Relaxed structures from a DFT study of these cases:
- an O vacancy with added F near the interface of amorphous Al2O3 on amorphous SiO2
- an O vacancy near the interface of amorphous Al2O3 on amorphous SiO2

They can include metastable forms and reference structures, such as a clean host or a free molecule. Learned potentials proposed many of the starting structures, and made any amorphous part.

A periodic cell (Al52FO147Si35, charge +1), relaxed in r2SCAN:
235
Lattice="11 0 0 0 11 0 0 0 24.3453" pbc="T T T"
Al 2.37 8.421 0.032
Al 5.374 0.985 0.12
Al 2.504 2.883 0.123
O 2.876 6.336 0.177
Si 7.127 7.391 0.241
O 1.043 1.94 0.389
Si 8.902 5.13 0.409
O 4.176 8.713 0.352
O 4.08 2.131 0.494
Al 6.002 4.787 0.577
O 2.348 10.297 0.623
Al 0.836 0.211 0.809
Al 10.517 2.784 0.877
O 7.656 4.327 1.143
O 6.071 6.517 1.177
Al 9.857 7.748 1.203
O 8.094 8.285 1.241
O 9.478 1.494 1.259
O 9.552 6.025 1.641
Al 3.818 10.019 1.6
O 5.145 0.176 1.735
O 1.863 7.989 1.686
O 2.66 3.68 1.754
Al 2.392 6.31 1.905
O 5.445 4.079 2.078
Al 4.186 2.907 2.163
O 10.919 3.521 2.437
Al 8.518 1.224 2.631
O 10.52 8.486 2.596
O 0.592 10.847 2.563
Al 7.429 9.049 2.833
O 7.495 10.793 2.809
O 1.208 5.52 2.934
Al 5.446 6.742 2.908
Al 1.253 9.179 2.87
Al 7.141 4.068 2.985
Al 10.331 5.139 2.977
O 5.824 8.421 2.991
O 7.085 2.237 3.108
Al 1.543 3.652 3.16
O 3.697 6.407 3.16
O 3.074 9.848 3.183
Al 5.931 0.828 3.261
O 4.419 1.963 3.636
O 8.76 4.37 3.684
O 1.671 1.96 3.864
O 6.38 5.583 3.939
Al 0.3 0.87 3.992
O 9.55 1.27 4.074
O 8.401 8.314 4.09
Al 10.214 7.942 4.319
O 10.194 6.208 4.359
O 2.736 4.039 4.451
O 0.982 8.533 4.512
Al 3.021 5.73 4.733
Al 3.871 10.259 4.681
O 5.558 10.795 4.694
Al 3.145 2.306 4.98
Al 9.118 5.096 5.327
O 0.225 10.85 5.525
O 2.993 0.503 5.606
Al 9.399 2.138 5.61
O 10.936 2.944 5.59
O 3.598 8.772 5.627
Al 6.211 5.898 5.747
O 4.392 5.684 5.799
Al 7.896 8.158 5.789
Al 1.902 8.302 5.944
O 8.413 3.534 6.086
O 8.042 6.327 6.063
O 1.974 6.556 6.078
O 8.008 9.95 6.134
O 6.128 7.673 6.197
O 9.856 8.26 6.206
Al 6.553 10.963 6.205
Al 1.599 0.124 6.596
O 6.611 1.598 6.599
Al 9.736 10.214 6.597
O 3.529 2.921 6.7
O 10.312 5.318 6.706
Al 4.759 8.502 6.909
O 9.454 1.001 6.969
O 6.082 4.551 7
Al 7.087 3.124 7.141
Al 10.998 3.78 7.078
Al 4.308 4.533 7.237
O 1.726 9.47 7.332
O 5.667 9.961 7.299
Al 9.73 6.757 7.537
O 1.555 4.184 7.714
O 1.297 1.375 7.784
Al 1.802 5.909 7.765
Al 2.527 2.762 8.274
O 3.507 5.891 8.297
O 10.342 10.227 8.341
Al 10.543 1.187 8.428
O 10.13 3 8.433
O 0.399 6.895 8.42
O 8.761 8.045 8.523
O 3.999 8.786 8.543
O 8.641 5.616 8.716
O 7.314 3.255 8.947
O 4.23 3.648 8.99
Al 2.423 9.405 8.995
Al 5.634 9.621 9.027
Al 8.954 3.969 9.325
Al 7.644 6.943 9.329
F 7.238 10.403 9.443
Al 9.666 9.137 9.542
O 6.19 7.967 9.604
O 5.034 0.175 9.723
Al 5.818 3.702 9.818
O 1.929 2.695 9.972
O 2.405 10.851 10
Al 3.697 5.346 10.085
O 1.745 5.43 10.164
Al 0.68 6.829 10.181
O 1.858 8.202 10.247
O 10.809 0.976 10.25
O 5.639 5.362 10.327
Al 6.569 0.789 10.563
O 8.222 1.331 10.799
Al 1.561 1.229 10.872
O 9.769 4.167 10.858
O 10.208 7.568 10.855
O 9.327 9.951 10.985
O 5.905 2.519 11.148
O 7.756 6.8 11.079
O 3.974 6.87 11.104
Al 3.99 10.851 11.128
Si 9.53 0.512 11.227
Al 5.827 7.026 11.207
Al 1.537 3.94 11.281
Si 2.894 7.986 11.579
O 3.341 4.174 11.672
O 3.681 9.312 11.834
O 5.763 0 11.962
Si 9.027 7.23 12.017
O 3.055 0.99 12.099
O 0.906 2.369 12.223
O 7.618 4.107 12.304
Si 9.217 4.398 12.361
Si 6.451 3.079 12.642
O 0.902 4.974 12.564
O 9.976 0.787 12.749
O 1.898 7.403 12.69
O 9.433 5.922 12.844
O 6.013 7.829 12.757
O 8.57 8.336 13.081
Si 3.707 4.098 13.277
Si 10.726 2.096 13.353
O 9.778 3.377 13.45
O 5.316 3.977 13.36
Si 6.078 0.327 13.526
O 6.859 1.768 13.505
Si 1.606 6.018 13.544
Si 3.219 1.168 13.735
Si 7.078 8.478 13.778
O 3.11 2.762 13.994
O 3.058 5.393 14.006
O 6.887 10.082 14.103
O 4.644 0.581 14.217
O 2.106 0.28 14.47
O 0.645 6.445 14.737
O 0.106 1.779 14.876
O 7.062 7.768 15.223
Si 1.021 0.675 15.618
O 0.214 10.396 16.125
Si 10.969 6.548 16.191
O 9.794 5.451 16.413
O 10.325 8.017 16.42
O 1.786 1.34 16.844
Si 6.877 7.869 16.829
O 5.402 7.326 17.209
O 1.147 6.307 17.253
O 7.105 9.444 17.275
Si 10.681 9.358 17.252
O 7.8 6.743 17.53
O 8.164 1.205 17.598
O 1.719 3.773 17.672
Si 8.84 5.53 17.736
O 8.192 4.028 17.939
O 3.23 8.38 17.922
O 9.45 9.992 18.059
Si 7.969 10.608 18.071
Si 1.859 2.252 18.157
Si 1.873 5.274 18.24
O 3.427 5.731 18.242
Si 4.231 7.151 18.279
O 0.729 8.996 18.407
Si 8.011 2.537 18.588
O 3.298 2.016 18.859
O 9.757 6.071 18.963
Si 2.208 9.015 18.996
O 0.745 1.76 19.25
O 6.525 2.297 19.224
O 2.59 10.533 19.3
O 7.282 10.775 19.54
O 1.132 5.274 19.69
O 4.733 7.277 19.833
Si 3.328 0.805 19.94
O 9.055 2.452 19.851
Si 6.333 0.958 20.143
O 4.832 0.405 20.218
Si 10.683 5.761 20.258
O 2.338 8.101 20.329
Si 0.808 1.411 20.853
Si 3.669 7.51 21.046
O 9.759 4.72 21.068
O 2.403 1.27 21.216
Si 9.573 3.156 21.232
O 0.031 0.09 21.34
O 10.981 6.881 21.347
O 0.044 2.595 21.637
O 6.63 1.335 21.657
O 3.378 6.179 21.901
O 4.29 8.618 22.047
O 9.887 8.989 22.157
O 8.517 2.904 22.428
Si -0.001 7.884 22.596
Si 10.118 10.522 22.573
O 8.718 0.3 22.731
Si 7.714 1.552 22.814
O 1.507 8.382 22.909
O 2.487 4.053 23.24
Si 3.427 5.351 23.287
Si 5.051 9.136 23.34
O 5.144 10.707 23.361
O 6.457 8.338 23.507
O 4.956 4.891 23.601
O 8.003 6.204 23.876
O 10.497 7.326 24.033
O 10.805 10.482 24.022
O 6.888 1.748 24.188
O 10.015 4.14 24.243

A periodic cell (Al52FO147Si35, charge -1), relaxed in r2SCAN:
235
Lattice="11 0 0 0 11 0 0 0 24.3453" pbc="T T T"
Al 2.502 8.653 0.073
Al 5.43 0.959 0.185
Al 2.643 2.936 0.166
Si 7.263 7.421 0.172
O 3.089 6.18 0.325
O 4.318 8.654 0.275
O 1.179 1.994 0.394
Si 8.997 5.167 0.434
O 4.199 2.166 0.539
Al 6.078 4.935 0.679
O 2.623 10.342 0.704
Al 1.121 0.257 0.805
Al 10.649 2.846 0.87
O 8.235 8.412 1.101
O 9.535 1.602 1.167
O 7.743 4.382 1.158
O 6.278 6.624 1.181
Al 9.964 7.79 1.209
O 9.655 6.075 1.661
O 2.047 8.036 1.682
O 5.249 0.192 1.79
O 2.757 3.689 1.806
Al 4.278 9.706 1.832
Al 2.593 6.379 1.994
O 5.528 4.127 2.117
Al 4.292 2.946 2.211
O 0.057 3.611 2.418
Al 8.56 1.323 2.525
O 0.777 10.906 2.53
O 10.671 8.568 2.554
Al 7.48 9.162 2.626
O 5.749 8.674 2.655
O 7.584 10.88 2.772
Al 1.437 9.229 2.88
Al 7.176 4.144 3.045
Al 10.427 5.188 3.012
O 1.369 5.601 3.038
O 7.153 2.294 3.155
Al 1.658 3.732 3.216
Al 5.988 0.875 3.315
O 3.82 6.588 3.339
O 3.222 9.802 3.264
Al 5.569 7.066 3.505
O 4.5 2.01 3.688
O 8.849 4.396 3.679
O 8.399 8.298 3.828
Al 0.388 0.926 3.917
O 9.662 1.376 3.912
O 1.729 2.05 3.943
O 6.444 5.543 4.065
Al 10.301 8.032 4.25
O 10.221 6.293 4.354
O 2.901 4.104 4.473
O 1.089 8.564 4.495
O 5.565 10.811 4.701
Al 3.026 5.813 4.804
Al 3.908 10.206 4.825
Al 3.216 2.34 5.02
O 6.067 7.76 5.226
Al 9.109 5.195 5.312
Al 9.378 2.346 5.362
O 10.86 3.243 5.444
O 0.273 10.936 5.42
Al 7.917 8.244 5.532
O 3.032 0.512 5.662
O 3.61 8.708 5.737
Al 6.261 5.947 5.937
O 7.95 10.026 5.95
O 8.286 3.594 6.013
O 4.372 5.896 5.957
Al 1.903 8.317 5.995
O 9.828 8.508 5.954
O 8.063 6.479 6.094
O 1.897 6.562 6.115
Al 9.687 10.367 6.324
Al 6.465 10.897 6.256
Al 1.579 0.154 6.58
O 9.434 1.177 6.678
O 3.443 2.978 6.728
O 10.219 5.386 6.738
O 6.48 1.497 6.793
Al 4.932 8.03 6.815
O 5.983 4.422 6.93
Al 7.039 3.053 7.138
Al 10.885 3.831 7.053
O 5.677 9.665 7.202
Al 4.252 4.584 7.304
O 1.587 9.512 7.335
O 1.19 1.43 7.722
O 1.419 4.197 7.737
Al 9.548 6.695 7.685
Al 1.668 5.921 7.787
O 10.037 10.408 8.122
Al 10.405 1.241 8.28
Al 2.428 2.807 8.272
O 9.983 3.028 8.378
O 3.347 5.849 8.367
O 0.278 6.901 8.442
O 8.559 8.029 8.42
O 3.835 8.735 8.551
O 8.497 5.61 8.726
Al 5.393 9.494 8.927
O 7.224 3.243 8.969
O 4.135 3.621 9.005
Al 2.292 9.361 8.991
Al 7.201 6.947 9.056
Al 8.905 9.554 9.13
F 7.333 10.404 9.074
Al 8.843 3.999 9.339
O 5.033 0.084 9.668
Al 5.717 3.699 9.82
O 6.082 8.2 9.906
O 2.343 10.853 9.949
O 1.809 2.711 9.961
O 10.709 0.961 10.149
Al 3.566 5.357 10.142
O 1.611 5.442 10.244
Al 0.541 6.858 10.203
O 1.739 8.208 10.3
O 5.482 5.345 10.354
Al 6.447 0.782 10.556
Al 1.455 1.214 10.8
O 8.122 1.178 10.781
O 9.3 9.836 10.77
O 9.68 4.095 10.875
O 7.598 6.708 10.967
Si 9.48 0.38 11.129
O 5.751 2.443 11.119
O 10.167 7.256 11.096
Al 3.901 10.793 11.069
O 3.873 6.869 11.155
Al 1.386 3.936 11.295
Al 5.758 7.025 11.271
Si 2.781 7.975 11.612
O 3.205 4.141 11.698
O 3.532 9.322 11.895
O 5.667 10.928 11.929
O 2.996 0.98 12.038
Si 8.845 7.062 11.971
O 0.795 2.297 12.197
O 7.474 3.953 12.199
Si 9.057 4.289 12.359
Si 6.302 2.981 12.619
O 9.933 0.625 12.662
O 0.777 4.886 12.666
O 1.837 7.357 12.754
O 9.095 5.777 12.944
O 5.891 7.672 12.905
O 8.437 8.254 13.001
Si 10.605 1.971 13.291
Si 3.582 4.037 13.289
O 9.601 3.206 13.406
O 5.194 3.884 13.366
Si 5.966 0.23 13.497
O 6.736 1.679 13.485
Si 1.513 5.972 13.569
Si 3.124 1.106 13.673
Si 7.018 8.386 13.796
O 2.995 2.687 13.997
O 2.957 5.322 14.054
O 6.772 9.997 14.1
O 4.533 0.501 14.187
O 2.007 0.212 14.407
O 10.973 1.663 14.828
O 0.58 6.426 14.785
O 7.137 7.754 15.285
Si 0.962 0.633 15.574
O 0.214 10.361 16.182
Si 10.968 6.532 16.251
O 9.806 5.434 16.519
O 10.325 7.995 16.524
O 1.757 1.36 16.754
Si 6.918 7.866 16.875
O 5.436 7.314 17.225
O 1.172 6.299 17.292
Si 10.704 9.342 17.328
O 7.14 9.446 17.328
O 7.825 6.758 17.634
O 8.207 1.211 17.672
O 1.763 3.76 17.66
Si 8.868 5.55 17.844
O 3.253 8.334 17.93
O 8.223 4.046 18.049
Si 1.893 2.223 18.092
O 9.482 9.988 18.141
Si 8.002 10.606 18.13
Si 1.903 5.25 18.258
O 3.461 5.697 18.255
Si 4.266 7.116 18.294
O 0.772 9.001 18.473
Si 8.068 2.542 18.67
O 3.345 1.951 18.762
Si 2.266 8.983 19.027
O 9.796 6.106 19.059
O 0.794 1.739 19.203
O 6.589 2.307 19.317
O 2.701 10.49 19.311
O 7.311 10.765 19.593
O 1.16 5.221 19.707
O 4.785 7.236 19.836
Si 3.392 0.804 19.912
O 9.126 2.447 19.914
Si 6.407 0.964 20.232
O 4.888 0.472 20.287
Si 10.744 5.748 20.332
O 2.409 8.065 20.352
Si 0.872 1.442 20.817
O 9.784 4.725 21.129
Si 3.763 7.521 21.082
O 2.462 1.298 21.163
O 0.073 0.139 21.304
Si 9.651 3.152 21.297
O 0.128 6.834 21.428
O 0.164 2.651 21.607
O 6.775 1.297 21.73
O 3.517 6.232 22.002
O 4.424 8.704 21.956
O 10.101 8.993 22.185
O 8.658 2.824 22.519
Si 0.195 7.882 22.648
Si 10.279 10.533 22.602
O 8.84 0.22 22.826
Si 7.839 1.48 22.922
O 1.71 8.386 22.928
O 2.68 4.034 23.218
Si 5.18 9.14 23.291
Si 3.609 5.341 23.362
O 6.588 8.335 23.396
O 5.273 10.709 23.373
O 5.154 4.897 23.6
O 8.21 6.265 23.838
O 0.083 10.558 23.986
O 10.711 7.371 24.092
O 10.128 4.204 24.247
O 6.993 1.655 24.274

A periodic cell (Al52FO147Si35, net moment 1 μB), relaxed in r2SCAN:
235
Lattice="11 0 0 0 11 0 0 0 24.3453" pbc="T T T"
Al 2.469 8.435 0.062
Al 5.375 0.947 0.172
Al 2.573 2.92 0.151
O 2.938 6.274 0.2
Si 7.201 7.373 0.197
O 4.289 8.591 0.302
O 1.146 1.939 0.417
Si 8.979 5.116 0.413
O 4.12 2.14 0.54
Al 6.075 4.779 0.572
O 2.571 10.223 0.686
Al 1.092 0.184 0.781
Al 10.597 2.778 0.866
O 7.726 4.314 1.136
O 9.463 1.557 1.172
O 6.166 6.51 1.168
Al 9.908 7.742 1.222
O 8.149 8.304 1.182
O 9.605 6.019 1.651
O 1.945 7.954 1.697
Al 4.108 9.759 1.749
O 5.193 0.163 1.776
O 2.706 3.744 1.773
Al 2.447 6.264 1.919
O 5.502 4.085 2.066
Al 4.224 2.944 2.198
O 10.987 3.542 2.417
O 0.731 10.852 2.512
Al 8.542 1.265 2.559
O 10.59 8.528 2.574
O 5.724 8.561 2.69
Al 7.419 9.106 2.726
O 7.536 10.835 2.777
Al 5.486 6.803 2.89
Al 1.358 9.168 2.875
Al 7.174 4.095 2.993
Al 10.369 5.137 3.011
O 1.255 5.541 3.007
O 7.129 2.261 3.137
Al 1.586 3.688 3.21
O 3.753 6.436 3.169
O 3.155 9.783 3.243
Al 5.958 0.856 3.286
O 4.47 2.001 3.66
O 8.8 4.364 3.693
Al 0.38 0.872 3.909
O 9.651 1.335 3.945
O 1.717 2.003 3.903
O 6.412 5.62 3.902
O 8.379 8.327 3.953
O 10.174 6.261 4.338
Al 10.234 7.995 4.287
O 2.845 4.076 4.446
O 1.019 8.537 4.506
O 5.566 10.807 4.691
Al 3.038 5.784 4.757
Al 3.893 10.23 4.765
Al 3.203 2.335 5.008
Al 9.114 5.174 5.338
Al 9.421 2.33 5.394
O 10.899 3.247 5.433
O 0.29 10.897 5.437
O 3.036 0.526 5.638
Al 6.229 5.974 5.729
O 6.111 7.811 5.672
Al 7.899 8.229 5.667
O 3.574 8.759 5.703
O 4.392 5.833 5.863
O 8.362 3.595 6.048
Al 1.878 8.315 5.983
O 7.994 10.041 6.016
O 8.025 6.407 6.065
O 1.943 6.562 6.092
O 9.83 8.4 6.085
Al 6.507 10.962 6.233
Al 9.722 10.367 6.378
Al 1.61 0.149 6.588
O 9.497 1.179 6.72
O 6.531 1.58 6.714
O 3.506 2.985 6.712
O 10.274 5.417 6.724
O 6.058 4.529 6.907
Al 4.846 8.285 6.862
Al 10.946 3.865 7.04
Al 7.075 3.125 7.137
Al 4.316 4.597 7.266
O 5.671 9.834 7.252
O 1.651 9.509 7.354
Al 9.677 6.79 7.63
O 1.255 1.438 7.722
O 1.492 4.216 7.718
Al 1.754 5.937 7.784
O 10.126 10.416 8.152
Al 10.48 1.266 8.302
Al 2.491 2.82 8.262
O 3.445 5.888 8.338
O 10.074 3.057 8.387
O 0.379 6.941 8.432
O 8.642 8.053 8.456
O 3.958 8.762 8.536
O 8.659 5.659 8.761
O 7.288 3.306 8.963
O 4.219 3.662 8.997
Al 2.391 9.378 8.998
Al 5.554 9.559 8.982
F 7.397 10.357 9.058
Al 8.99 9.582 9.16
Al 8.932 4.022 9.343
Al 7.465 6.942 9.268
O 5.131 0.119 9.738
Al 5.791 3.742 9.837
O 6.187 8.165 9.881
O 1.893 2.723 9.959
O 2.438 10.871 9.959
Al 3.645 5.384 10.13
O 10.779 0.979 10.162
O 1.695 5.459 10.214
Al 0.619 6.879 10.201
O 1.83 8.225 10.294
O 5.57 5.382 10.377
Al 6.489 0.868 10.662
Al 1.531 1.232 10.815
O 8.182 1.196 10.761
O 9.358 9.863 10.802
O 9.71 4.11 10.903
Si 9.543 0.411 11.143
O 7.702 6.731 11.068
O 10.255 7.294 11.117
Al 3.971 10.819 11.116
O 5.83 2.521 11.169
O 3.94 6.889 11.161
Al 1.469 3.956 11.29
Al 5.812 7.047 11.296
Si 2.847 7.993 11.628
O 3.276 4.169 11.708
O 3.614 9.331 11.903
O 5.715 10.986 12.002
O 3.05 0.992 12.075
Si 8.97 7.106 12.055
O 0.859 2.326 12.196
O 7.534 4.034 12.294
Si 9.13 4.328 12.4
O 0.835 4.922 12.632
O 9.983 0.667 12.672
Si 6.361 3.056 12.689
O 1.887 7.385 12.757
O 5.962 7.756 12.893
O 9.221 5.811 12.998
O 8.524 8.296 13.063
Si 10.676 2.002 13.303
Si 3.621 4.072 13.312
O 9.679 3.239 13.434
O 5.234 3.94 13.418
O 6.794 1.738 13.53
Si 6.025 0.286 13.57
Si 1.543 5.999 13.571
Si 3.175 1.133 13.714
Si 7.079 8.439 13.822
O 3.034 2.718 14.011
O 2.981 5.352 14.068
O 6.848 10.05 14.142
O 4.589 0.554 14.249
O 2.066 0.224 14.438
O 0.04 1.683 14.834
O 0.581 6.44 14.767
O 7.144 7.766 15.289
Si 0.997 0.631 15.592
Si 10.934 6.538 16.226
O 0.224 10.357 16.16
O 9.761 5.446 16.478
O 10.293 8.002 16.491
O 1.766 1.345 16.794
Si 6.888 7.868 16.875
O 5.397 7.322 17.193
O 1.125 6.297 17.279
Si 10.676 9.346 17.298
O 7.098 9.444 17.332
O 7.781 6.75 17.633
O 8.155 1.212 17.653
O 1.718 3.762 17.664
Si 8.827 5.538 17.81
O 3.211 8.347 17.91
O 8.178 4.036 18.013
Si 1.861 2.234 18.119
O 9.452 10.005 18.098
Si 7.967 10.609 18.116
Si 1.866 5.258 18.246
O 3.423 5.709 18.235
Si 4.227 7.129 18.261
O 0.725 8.993 18.458
Si 8.015 2.541 18.649
O 3.304 1.987 18.816
O 9.761 6.072 19.029
Si 2.221 8.996 19.004
O 0.749 1.749 19.219
O 6.538 2.301 19.303
O 2.644 10.509 19.281
O 7.284 10.767 19.586
O 1.138 5.244 19.705
O 4.75 7.257 19.806
Si 3.342 0.8 19.924
O 9.073 2.453 19.898
Si 6.355 0.954 20.21
O 4.84 0.442 20.275
Si 10.706 5.749 20.307
O 2.369 8.091 20.34
Si 0.813 1.413 20.823
Si 3.716 7.513 21.041
O 9.775 4.717 21.127
O 2.403 1.261 21.185
O 0.011 0.1 21.286
Si 9.597 3.149 21.283
O 0.041 6.865 21.389
O 0.085 2.599 21.636
O 6.7 1.286 21.718
O 3.448 6.193 21.919
O 4.37 8.646 21.988
O 9.983 8.991 22.209
O 8.563 2.866 22.49
Si 0.09 7.877 22.636
Si 10.204 10.534 22.593
O 8.785 0.265 22.827
Si 7.766 1.51 22.895
O 1.604 8.359 22.935
O 2.581 4.031 23.215
Si 3.506 5.34 23.292
Si 5.13 9.099 23.309
O 6.538 8.289 23.43
O 5.226 10.667 23.395
O 5.043 4.891 23.584
O 8.094 6.185 23.858
O 0.014 10.551 23.974
O 10.585 7.325 24.068
O 6.898 1.715 24.239
O 10.109 4.151 24.235

A periodic cell (Al52FO147Si35, charge +1), relaxed in r2SCAN:
235
Lattice="11 0 0 0 11 0 0 0 24.3453" pbc="T T T"
Al 2.367 8.479 0.014
Al 5.405 1.008 0.118
Al 2.524 2.895 0.118
O 2.906 6.352 0.169
Si 7.14 7.397 0.239
O 4.174 8.754 0.34
O 1.052 1.966 0.377
Si 8.92 5.145 0.402
O 4.09 2.125 0.489
Al 6.027 4.784 0.581
O 2.337 10.34 0.614
Al 0.817 0.252 0.828
Al 10.535 2.806 0.884
O 7.684 4.342 1.152
O 6.087 6.521 1.175
Al 9.879 7.769 1.177
O 8.114 8.294 1.231
O 9.513 1.508 1.285
O 9.58 6.043 1.625
Al 3.826 10.076 1.57
O 5.181 0.201 1.739
O 1.885 8.027 1.669
O 2.694 3.68 1.751
Al 2.421 6.354 1.889
O 5.473 4.065 2.077
Al 4.212 2.895 2.162
O 10.951 3.541 2.442
O 10.545 8.519 2.562
O 0.603 10.903 2.588
Al 8.553 1.232 2.658
Al 7.467 9.058 2.828
Al 1.272 9.232 2.844
O 7.526 10.802 2.823
O 1.241 5.545 2.908
Al 5.478 6.762 2.902
Al 7.172 4.072 2.985
Al 10.357 5.159 2.962
O 5.864 8.435 2.983
O 7.118 2.246 3.114
O 3.729 6.439 3.146
Al 1.585 3.688 3.151
O 3.088 9.915 3.15
Al 5.973 0.836 3.281
O 4.445 1.963 3.649
O 8.79 4.383 3.691
O 1.706 2.005 3.874
O 6.406 5.585 3.925
Al 0.322 0.931 4.033
O 9.557 1.276 4.114
O 8.451 8.322 4.078
O 10.224 6.226 4.339
Al 10.26 7.959 4.285
O 2.78 4.081 4.45
O 1.01 8.564 4.473
Al 3.884 10.338 4.641
Al 3.064 5.773 4.718
O 5.592 10.803 4.728
Al 3.174 2.351 4.997
Al 9.169 5.104 5.327
O 3.615 8.823 5.538
O 0.271 10.862 5.536
O 3.028 0.55 5.614
Al 9.386 2.105 5.674
O 10.969 2.848 5.651
Al 6.248 5.898 5.723
O 4.417 5.775 5.813
Al 7.965 8.149 5.776
Al 1.93 8.343 5.903
O 1.994 6.596 6.029
O 8.492 3.568 6.137
O 8.089 6.322 6.089
O 6.186 7.696 6.079
O 9.927 8.249 6.187
O 8.07 9.929 6.153
Al 6.616 10.945 6.234
O 6.798 1.599 6.515
Al 1.64 0.157 6.605
Al 9.806 10.189 6.613
O 3.56 2.962 6.718
O 10.418 5.327 6.664
Al 4.802 8.495 6.751
O 6.078 4.53 6.939
O 9.501 0.962 7.028
Al 0.022 3.76 7.096
Al 7.132 3.143 7.161
Al 4.314 4.589 7.251
O 1.794 9.493 7.304
O 5.758 9.904 7.36
Al 9.822 6.755 7.518
O 1.57 4.196 7.739
Al 1.815 5.926 7.695
O 1.358 1.372 7.828
Al 2.566 2.801 8.32
O 3.485 5.941 8.287
O 10.457 10.161 8.334
Al 10.603 1.175 8.445
O 0.474 6.918 8.432
O 3.99 8.623 8.394
O 10.198 2.993 8.489
O 8.818 8.041 8.495
O 8.866 5.627 8.742
O 7.38 3.432 8.92
O 4.148 3.76 9.031
Al 5.548 9.262 8.987
Al 2.485 9.366 8.956
F 5.6 1.801 9.251
Al 7.797 6.878 9.338
Al 9.006 3.965 9.36
O 6.28 7.781 9.538
Al 9.818 9.04 9.526
Al 5.817 3.588 9.825
O 1.962 2.623 10.023
O 5.34 10.544 10.043
O 2.577 10.794 10.009
Al 3.72 5.328 10.076
O 10.803 0.869 10.244
O 1.768 5.371 10.243
Al 0.774 6.809 10.205
O 1.939 8.201 10.238
O 8.089 1.093 10.412
O 5.648 5.288 10.364
Al 6.367 0.997 10.632
O 10.283 7.59 10.827
Al 1.599 1.137 10.903
O 9.207 9.869 10.872
O 9.564 4.046 10.99
Si 9.398 0.443 11.073
O 7.845 6.753 11.09
O 4.021 6.875 11.096
Al 5.898 6.909 11.206
Al 1.602 3.852 11.338
Al 4.043 10.689 11.3
O 6.117 2.735 11.381
Si 2.901 7.926 11.621
O 3.376 4.131 11.752
Si 9.1 7.258 12.017
O 5.615 0.335 12.125
O 3.589 9.239 12.106
O 3.033 0.891 12.171
O 0.849 2.221 12.227
Si 9.221 4.436 12.515
O 9.655 0.877 12.596
O 0.904 4.791 12.646
O 1.786 7.237 12.55
O 6.066 7.867 12.671
O 7.625 4.344 12.787
O 9.605 5.98 12.828
Si 6.486 3.239 12.911
O 8.604 8.363 13.069
Si 10.605 2.005 13.295
Si 3.666 4.089 13.371
O 9.835 3.381 13.548
O 5.257 4.03 13.589
Si 1.538 5.936 13.551
Si 6.055 0.472 13.678
O 6.874 1.885 13.742
Si 7.089 8.535 13.723
Si 3.194 1.142 13.809
O 3.029 2.739 14.027
O 6.873 10.141 14.031
O 2.998 5.396 14.068
O 4.622 0.643 14.404
O 2.105 0.224 14.537
O 0.589 6.473 14.71
O 10.918 1.485 14.774
O 7.034 7.824 15.169
Si 0.952 0.59 15.616
Si 10.942 6.534 16.181
O 0.279 10.275 16.204
O 9.787 5.416 16.398
O 10.263 7.975 16.474
O 1.605 1.426 16.797
Si 6.864 7.891 16.779
O 1.154 6.312 17.205
O 5.38 7.385 17.175
O 7.124 9.457 17.241
Si 10.664 9.291 17.324
O 7.764 6.729 17.454
O 8.168 1.205 17.599
O 1.728 3.806 17.686
Si 8.81 5.53 17.703
O 8.16 4.032 17.922
O 3.214 8.423 17.943
Si 1.804 2.272 18.132
O 9.447 9.989 18.102
Si 7.968 10.609 18.07
Si 1.874 5.312 18.228
O 3.426 5.776 18.239
Si 4.23 7.196 18.267
O 0.684 8.898 18.497
Si 7.998 2.543 18.578
O 3.262 1.963 18.767
O 9.718 6.097 18.929
Si 2.18 9.001 19.04
O 6.511 2.296 19.21
O 0.717 1.803 19.26
O 2.509 10.531 19.351
O 7.25 10.769 19.524
O 1.112 5.336 19.665
O 9.043 2.482 19.838
O 4.765 7.307 19.814
Si 3.295 0.815 19.91
Si 6.309 0.957 20.127
O 4.801 0.418 20.192
Si 10.657 5.813 20.223
O 2.364 8.079 20.356
Si 0.808 1.465 20.863
O 9.751 4.765 21.043
Si 3.715 7.514 21.043
O 2.412 1.351 21.189
Si 9.557 3.203 21.212
O 10.947 6.945 21.302
O 0.075 0.131 21.385
O 6.625 1.325 21.64
O 0.019 2.639 21.639
O 3.44 6.181 21.9
O 4.317 8.638 22.039
O 9.88 9.041 22.159
O 8.475 2.97 22.391
Si 10.988 7.921 22.572
Si 10.13 10.566 22.593
O 8.749 0.378 22.731
Si 7.709 1.6 22.786
O 1.497 8.41 22.897
O 2.508 4.068 23.238
Si 3.459 5.359 23.29
Si 5.07 9.155 23.336
O 5.176 10.725 23.365
O 6.467 8.346 23.511
O 4.981 4.882 23.607
O 8.011 6.208 23.869
O 10.49 7.334 23.999
O 10.789 10.488 24.056
O 6.897 1.801 24.167
O 10.024 4.145 24.235
